Relaxed structures from a DFT study of interstitial V at the Lomer edge dislocation in Si (Fd-3m)

They can include metastable forms and reference structures, such as a clean host or a free molecule. Learned potentials proposed many of the starting structures, and made any amorphous part.

The defect in the dipole's cell (Si560V, net moment 5 μB), relaxed in r2SCAN:
561
Lattice="19.118 -19.3038 -1.9265 19.1181 19.3038 1.9234 0 0 15.3992" pbc="T T T"
Si 19.195 -17.249 -0.001
Si 21.214 -15.866 -0.002
Si 17.385 -15.841 -0.001
Si 15.896 -11.677 0.001
Si 19.631 -11.738 -0.001
Si 23.472 -11.734 -0.002
Si 12.129 -11.537 0.021
Si 25.452 -10.37 -0.002
Si 10.188 -10.289 -0.004
Si 14.059 -10.282 0.004
Si 17.787 -10.316 -0.001
Si 21.555 -10.345 -0.002
Si 8.274 -6.467 0
Si 12.118 -6.468 -0.001
Si 15.832 -6.304 -0.001
Si 19.537 -6.193 -0.002
Si 23.399 -6.168 -0.003
Si 27.35 -6.04 -0.003
Si 31.272 -6.038 -0.002
Si 10.196 -5.235 -0.001
Si 6.49 -5.019 -0.001
Si 13.903 -5.019 -0.001
Si 17.587 -4.812 -0.002
Si 21.402 -4.804 -0.002
Si 25.293 -4.742 -0.003
Si 33.333 -4.741 -0.002
Si 29.312 -4.577 -0.002
Si 9.008 -1.242 -0.001
Si 11.391 -1.24 0
Si 5.413 -0.764 0
Si 14.986 -0.762 -0.002
Si 1.54 -0.708 0
Si 18.852 -0.709 -0.001
Si 22.713 -0.676 -0.002
Si 35.903 -0.668 -0.003
Si 31.967 -0.557 -0.003
Si 26.627 -0.549 -0.002
Si 18.85 -18.593 1.924
Si 17.579 -14.485 1.923
Si 21.396 -14.496 1.923
Si 19.532 -13.106 1.923
Si 23.398 -13.136 1.922
Si 15.827 -12.991 1.924
Si 10.192 -9.009 1.925
Si 14.055 -9.001 1.929
Si 17.787 -8.98 1.924
Si 21.556 -8.955 1.922
Si 25.451 -8.935 1.922
Si 29.311 -8.928 1.923
Si 8.261 -7.743 1.925
Si 12.126 -7.745 1.923
Si 15.9 -7.616 1.926
Si 19.634 -7.56 1.923
Si 23.475 -7.569 1.922
Si 27.378 -7.484 1.922
Si 10.198 -3.989 1.924
Si 6.586 -3.718 1.924
Si 13.812 -3.717 1.924
Si 17.397 -3.456 1.923
Si 21.219 -3.435 1.922
Si 25.161 -3.344 1.92
Si 33.462 -3.344 1.923
Si 29.31 -3.116 1.923
Si 8.509 -2.475 1.924
Si 11.888 -2.475 1.924
Si 4.987 -2.097 1.925
Si 15.412 -2.095 1.923
Si 19.208 -2.051 1.923
Si 23.063 -2.023 1.923
Si 35.566 -2.02 1.922
Si 27.061 -1.898 1.921
Si 31.563 -1.9 1.924
Si 7.942 1.896 1.924
Si 12.452 1.897 1.924
Si 3.938 2.022 1.925
Si 16.448 2.026 1.924
Si 20.299 2.056 1.923
Si 24.083 2.091 1.921
Si 34.516 2.098 1.921
Si 30.992 2.469 1.923
Si 10.198 3.111 1.924
Si 6.046 3.343 1.924
Si 14.346 3.346 1.925
Si 18.29 3.439 1.924
Si 22.103 3.471 1.926
Si 25.672 3.721 1.929
Si 32.916 3.723 1.928
Si 29.306 3.991 1.929
Si 8.259 7.483 1.924
Si 12.128 7.484 1.924
Si 16.03 7.573 1.925
Si 19.864 7.57 1.927
Si 23.593 7.647 1.948
Si 27.376 7.741 1.935
Si 10.195 8.927 1.924
Si 14.053 8.936 1.925
Si 17.944 8.964 1.926
Si 21.701 9.002 1.93
Si 25.452 9.012 1.919
Si 23.681 12.998 1.923
Si 16.107 13.138 1.924
Si 19.973 13.113 1.925
Si 18.108 14.5 1.924
Si 21.926 14.49 1.924
Si 27.603 2.388 2.005
Si 19.201 -17.249 3.848
Si 21.218 -15.866 3.848
Si 17.392 -15.841 3.848
Si 15.896 -11.677 3.849
Si 19.63 -11.739 3.848
Si 23.472 -11.734 3.847
Si 12.121 -11.559 3.847
Si 25.453 -10.37 3.847
Si 14.048 -10.296 3.847
Si 17.786 -10.316 3.848
Si 21.555 -10.345 3.847
Si 12.117 -6.469 3.848
Si 19.537 -6.193 3.848
Si 23.4 -6.168 3.846
Si 27.349 -6.04 3.847
Si 31.272 -6.038 3.848
Si 10.196 -5.236 3.849
Si 6.491 -5.02 3.849
Si 13.902 -5.02 3.848
Si 17.586 -4.812 3.849
Si 21.402 -4.804 3.847
Si 25.293 -4.741 3.846
Si 33.332 -4.74 3.848
Si 29.312 -4.578 3.849
Si 9.008 -1.242 3.849
Si 11.391 -1.24 3.849
Si 5.414 -0.764 3.85
Si 14.986 -0.762 3.848
Si 1.542 -0.709 3.85
Si 18.852 -0.709 3.847
Si 22.718 -0.674 3.847
Si 35.906 -0.667 3.847
Si 31.973 -0.555 3.849
Si 7.549 0.546 3.849
Si 12.85 0.549 3.849
Si 3.605 0.669 3.85
Si 16.791 0.676 3.849
Si 20.66 0.716 3.847
Si 24.525 0.765 3.849
Si 34.1 0.766 3.848
Si 10.196 4.573 3.849
Si 6.172 4.741 3.849
Si 14.216 4.743 3.849
Si 18.104 4.808 3.849
Si 8.235 6.036 3.849
Si 12.157 6.038 3.849
Si 16.106 6.172 3.849
Si 23.667 6.304 3.849
Si 31.225 6.462 3.847
Si 25.457 10.295 3.848
Si 14.053 10.37 3.85
Si 23.61 11.683 3.847
Si 12.129 11.82 3.849
Si 22.118 15.846 3.848
Si 18.291 15.87 3.849
Si 20.308 17.252 3.848
Si 10.193 -10.29 3.85
Si 8.274 -6.469 3.85
Si 15.832 -6.305 3.851
Si 26.641 -0.565 3.851
Si 28.15 1.186 3.912
Si 30.524 1.238 3.86
Si 21.909 4.819 3.851
Si 25.606 5.026 3.853
Si 33.017 5.025 3.85
Si 29.291 5.238 3.854
Si 19.963 6.203 3.851
Si 27.38 6.478 3.862
Si 21.714 10.331 3.855
Si 17.948 10.353 3.851
Si 16.03 11.738 3.85
Si 19.869 11.749 3.852
Si 18.85 -18.592 5.773
Si 17.582 -14.484 5.773
Si 21.398 -14.495 5.773
Si 19.534 -13.106 5.773
Si 23.399 -13.136 5.772
Si 15.831 -12.989 5.774
Si 10.195 -9.007 5.774
Si 14.048 -9.011 5.773
Si 17.787 -8.98 5.773
Si 21.555 -8.955 5.772
Si 25.451 -8.935 5.772
Si 29.311 -8.928 5.772
Si 8.261 -7.745 5.774
Si 12.128 -7.744 5.774
Si 15.895 -7.623 5.773
Si 19.633 -7.56 5.773
Si 23.475 -7.57 5.771
Si 27.378 -7.485 5.772
Si 10.198 -3.989 5.774
Si 6.586 -3.718 5.774
Si 13.811 -3.718 5.774
Si 17.398 -3.455 5.772
Si 21.22 -3.434 5.772
Si 25.16 -3.348 5.773
Si 33.461 -3.342 5.773
Si 29.31 -3.118 5.774
Si 8.509 -2.475 5.774
Si 11.888 -2.475 5.774
Si 4.987 -2.097 5.775
Si 15.411 -2.096 5.773
Si 19.209 -2.05 5.773
Si 23.064 -2.023 5.772
Si 35.566 -2.018 5.772
Si 27.059 -1.908 5.777
Si 31.564 -1.899 5.775
Si 7.943 1.896 5.774
Si 12.452 1.897 5.774
Si 3.941 2.022 5.774
Si 16.446 2.026 5.773
Si 20.297 2.055 5.773
Si 24.085 2.094 5.773
Si 34.525 2.1 5.772
Si 27.616 2.478 5.789
Si 31.008 2.481 5.78
Si 10.199 3.111 5.774
Si 6.047 3.343 5.774
Si 14.345 3.345 5.774
Si 18.288 3.439 5.774
Si 22.105 3.461 5.774
Si 25.687 3.711 5.773
Si 32.93 3.725 5.775
Si 29.309 3.985 5.777
Si 8.259 7.483 5.774
Si 12.129 7.484 5.774
Si 16.031 7.572 5.774
Si 19.868 7.568 5.775
Si 23.607 7.622 5.773
Si 27.376 7.755 5.782
Si 10.195 8.927 5.774
Si 14.055 8.935 5.774
Si 17.947 8.962 5.775
Si 21.716 8.985 5.773
Si 25.448 9.012 5.774
Si 23.681 12.997 5.772
Si 16.106 13.14 5.775
Si 19.972 13.114 5.776
Si 18.107 14.501 5.775
Si 21.927 14.489 5.773
Si 19.201 -17.249 7.698
Si 21.218 -15.866 7.697
Si 17.392 -15.841 7.697
Si 15.896 -11.677 7.699
Si 19.631 -11.738 7.698
Si 23.472 -11.733 7.697
Si 12.121 -11.559 7.7
Si 25.453 -10.37 7.697
Si 10.192 -10.29 7.698
Si 14.048 -10.296 7.7
Si 17.786 -10.316 7.699
Si 21.555 -10.345 7.697
Si 8.274 -6.468 7.698
Si 12.118 -6.469 7.699
Si 15.832 -6.304 7.696
Si 19.537 -6.192 7.697
Si 23.399 -6.17 7.697
Si 27.35 -6.041 7.697
Si 31.273 -6.04 7.697
Si 10.196 -5.236 7.699
Si 6.491 -5.02 7.699
Si 13.902 -5.02 7.699
Si 17.587 -4.811 7.696
Si 21.403 -4.803 7.697
Si 25.292 -4.745 7.697
Si 33.332 -4.741 7.697
Si 29.313 -4.581 7.697
Si 9.008 -1.242 7.698
Si 11.391 -1.24 7.699
Si 5.414 -0.764 7.699
Si 14.985 -0.763 7.698
Si 1.542 -0.708 7.699
Si 18.851 -0.71 7.698
Si 22.716 -0.674 7.698
Si 35.905 -0.666 7.697
Si 26.653 -0.555 7.697
Si 31.965 -0.547 7.697
Si 7.549 0.546 7.699
Si 12.849 0.549 7.699
Si 3.606 0.669 7.699
Si 16.79 0.676 7.698
Si 20.658 0.715 7.698
Si 24.521 0.763 7.698
Si 34.098 0.767 7.697
Si 28.123 1.225 7.697
Si 30.505 1.238 7.697
Si 10.197 4.573 7.699
Si 6.173 4.741 7.699
Si 14.216 4.742 7.699
Si 18.104 4.808 7.699
Si 21.914 4.817 7.698
Si 25.599 5.02 7.697
Si 33.021 5.03 7.697
Si 29.31 5.24 7.697
Si 8.236 6.036 7.699
Si 12.157 6.038 7.699
Si 16.107 6.171 7.699
Si 19.965 6.2 7.699
Si 23.67 6.307 7.697
Si 27.385 6.466 7.697
Si 31.233 6.472 7.697
Si 21.721 10.322 7.698
Si 25.453 10.299 7.698
Si 14.054 10.369 7.699
Si 17.948 10.352 7.699
Si 16.031 11.738 7.699
Si 19.874 11.743 7.698
Si 23.609 11.685 7.698
Si 12.13 11.819 7.699
Si 22.119 15.845 7.698
Si 18.29 15.872 7.698
Si 20.309 17.252 7.698
Si 18.85 -18.593 9.622
Si 17.58 -14.485 9.622
Si 21.396 -14.496 9.623
Si 19.532 -13.106 9.622
Si 23.398 -13.136 9.622
Si 15.827 -12.991 9.623
Si 10.191 -9.009 9.623
Si 14.055 -9 9.618
Si 17.788 -8.979 9.623
Si 21.556 -8.954 9.622
Si 25.451 -8.935 9.622
Si 29.311 -8.928 9.622
Si 8.261 -7.743 9.624
Si 12.126 -7.745 9.625
Si 15.9 -7.615 9.622
Si 19.634 -7.559 9.623
Si 23.475 -7.569 9.623
Si 27.378 -7.485 9.622
Si 10.198 -3.989 9.623
Si 6.586 -3.718 9.624
Si 13.812 -3.717 9.623
Si 17.397 -3.456 9.622
Si 21.22 -3.434 9.623
Si 25.16 -3.348 9.621
Si 33.462 -3.343 9.621
Si 29.31 -3.118 9.62
Si 8.509 -2.475 9.623
Si 11.888 -2.475 9.624
Si 4.987 -2.097 9.624
Si 15.412 -2.095 9.623
Si 19.208 -2.051 9.623
Si 23.064 -2.023 9.622
Si 35.567 -2.02 9.621
Si 27.059 -1.908 9.618
Si 31.564 -1.899 9.619
Si 7.943 1.896 9.624
Si 12.452 1.897 9.624
Si 3.941 2.022 9.624
Si 16.446 2.026 9.623
Si 20.297 2.055 9.623
Si 24.085 2.094 9.623
Si 34.525 2.1 9.62
Si 27.616 2.478 9.604
Si 31.007 2.481 9.615
Si 10.199 3.111 9.624
Si 6.047 3.343 9.623
Si 14.345 3.345 9.624
Si 18.288 3.439 9.624
Si 22.105 3.461 9.623
Si 25.687 3.711 9.621
Si 32.929 3.725 9.619
Si 29.309 3.985 9.618
Si 8.259 7.482 9.624
Si 12.129 7.484 9.624
Si 16.031 7.572 9.624
Si 19.868 7.568 9.622
Si 23.607 7.622 9.621
Si 27.375 7.755 9.612
Si 10.195 8.927 9.624
Si 14.055 8.935 9.624
Si 17.947 8.962 9.623
Si 21.716 8.985 9.622
Si 25.448 9.012 9.622
Si 23.681 12.996 9.623
Si 16.107 13.139 9.623
Si 19.972 13.114 9.621
Si 18.107 14.501 9.622
Si 21.927 14.489 9.623
Si 19.195 -17.249 11.548
Si 21.214 -15.866 11.547
Si 17.386 -15.841 11.547
Si 15.896 -11.677 11.546
Si 19.631 -11.738 11.547
Si 23.472 -11.734 11.547
Si 12.129 -11.537 11.527
Si 25.452 -10.37 11.547
Si 14.059 -10.282 11.543
Si 17.787 -10.316 11.548
Si 21.555 -10.345 11.547
Si 8.274 -6.467 11.548
Si 12.118 -6.468 11.548
Si 15.832 -6.304 11.548
Si 19.537 -6.192 11.548
Si 23.4 -6.168 11.548
Si 27.35 -6.04 11.547
Si 31.272 -6.038 11.547
Si 10.196 -5.235 11.549
Si 6.49 -5.019 11.549
Si 13.903 -5.019 11.548
Si 17.587 -4.811 11.548
Si 21.402 -4.804 11.548
Si 25.293 -4.741 11.548
Si 33.332 -4.74 11.546
Si 29.312 -4.578 11.546
Si 9.008 -1.242 11.548
Si 11.391 -1.24 11.549
Si 5.413 -0.764 11.549
Si 14.986 -0.762 11.548
Si 1.542 -0.709 11.549
Si 18.852 -0.709 11.548
Si 22.717 -0.674 11.548
Si 35.907 -0.668 11.546
Si 26.641 -0.565 11.543
Si 31.973 -0.555 11.545
Si 7.549 0.546 11.549
Si 12.85 0.549 11.549
Si 3.605 0.669 11.549
Si 16.791 0.676 11.548
Si 20.659 0.715 11.548
Si 24.524 0.765 11.547
Si 34.1 0.765 11.545
Si 28.149 1.186 11.482
Si 30.524 1.238 11.535
Si 10.196 4.573 11.549
Si 6.172 4.741 11.549
Si 14.216 4.742 11.549
Si 18.104 4.808 11.548
Si 21.909 4.819 11.545
Si 25.606 5.026 11.542
Si 33.017 5.025 11.544
Si 29.291 5.238 11.54
Si 8.235 6.036 11.549
Si 12.157 6.038 11.549
Si 16.106 6.172 11.549
Si 19.963 6.203 11.546
Si 23.667 6.304 11.545
Si 27.38 6.478 11.533
Si 31.225 6.462 11.547
Si 21.714 10.331 11.54
Si 25.457 10.295 11.547
Si 14.053 10.37 11.548
Si 17.948 10.353 11.547
Si 16.03 11.738 11.548
Si 19.869 11.75 11.545
Si 23.61 11.683 11.549
Si 12.13 11.819 11.548
Si 22.118 15.846 11.548
Si 18.291 15.87 11.548
Si 20.308 17.252 11.548
Si 10.188 -10.289 11.552
Si 27.602 2.388 13.389
Si 23.593 7.648 13.446
Si 18.847 -18.593 13.473
Si 17.584 -14.487 13.472
Si 21.397 -14.496 13.472
Si 19.534 -13.105 13.472
Si 23.399 -13.136 13.472
Si 15.835 -12.989 13.473
Si 10.192 -9.005 13.474
Si 14.052 -9.004 13.473
Si 17.787 -8.98 13.473
Si 21.555 -8.955 13.472
Si 25.451 -8.935 13.472
Si 29.311 -8.928 13.472
Si 8.26 -7.741 13.474
Si 12.127 -7.743 13.473
Si 15.898 -7.618 13.473
Si 19.633 -7.56 13.472
Si 23.475 -7.569 13.472
Si 27.378 -7.485 13.472
Si 10.198 -3.989 13.474
Si 6.586 -3.718 13.474
Si 13.812 -3.716 13.473
Si 17.398 -3.455 13.473
Si 21.219 -3.435 13.472
Si 25.161 -3.344 13.473
Si 33.462 -3.344 13.472
Si 29.31 -3.116 13.471
Si 8.509 -2.474 13.473
Si 11.888 -2.475 13.474
Si 4.987 -2.096 13.474
Si 15.412 -2.095 13.473
Si 19.209 -2.051 13.473
Si 23.064 -2.023 13.472
Si 35.566 -2.02 13.471
Si 27.061 -1.898 13.473
Si 31.564 -1.9 13.47
Si 7.942 1.896 13.474
Si 12.452 1.897 13.473
Si 3.938 2.022 13.474
Si 16.448 2.026 13.473
Si 20.298 2.056 13.473
Si 24.082 2.091 13.476
Si 34.516 2.098 13.471
Si 30.992 2.47 13.472
Si 10.198 3.111 13.474
Si 6.046 3.343 13.473
Si 14.345 3.346 13.474
Si 18.29 3.44 13.473
Si 22.103 3.471 13.47
Si 25.671 3.721 13.465
Si 32.916 3.723 13.466
Si 29.306 3.991 13.466
Si 8.259 7.483 13.473
Si 12.128 7.484 13.473
Si 16.03 7.572 13.473
Si 19.864 7.57 13.47
Si 27.376 7.741 13.46
Si 10.195 8.927 13.473
Si 14.054 8.936 13.473
Si 17.944 8.964 13.472
Si 21.701 9.003 13.466
Si 25.453 9.012 13.476
Si 23.68 12.998 13.472
Si 16.107 13.139 13.473
Si 19.973 13.113 13.472
Si 18.108 14.5 13.473
Si 21.926 14.49 13.473
Si 7.548 0.546 15.399
Si 12.85 0.549 15.398
Si 3.604 0.669 15.399
Si 16.791 0.676 15.398
Si 20.659 0.715 15.398
Si 24.515 0.767 15.398
Si 34.095 0.765 15.396
Si 28.142 1.199 15.397
Si 30.515 1.236 15.397
V 27.498 3.805 15.397
Si 10.195 4.573 15.398
Si 6.172 4.741 15.398
Si 14.214 4.742 15.399
Si 18.096 4.807 15.399
Si 21.882 4.812 15.398
Si 33.035 5.01 15.397
Si 25.461 5.1 15.397
Si 29.4 5.312 15.397
Si 8.235 6.036 15.398
Si 12.155 6.038 15.399
Si 16.102 6.173 15.399
Si 19.949 6.209 15.398
Si 23.568 6.38 15.396
Si 27.374 6.479 15.397
Si 31.311 6.528 15.397
Si 21.717 10.329 15.397
Si 25.454 10.3 15.397
Si 14.053 10.37 15.398
Si 17.948 10.352 15.398
Si 16.031 11.737 15.398
Si 19.871 11.747 15.398
Si 23.608 11.686 15.397
Si 12.129 11.82 15.398
Si 22.118 15.846 15.398
Si 18.291 15.87 15.398
Si 20.308 17.252 15.398
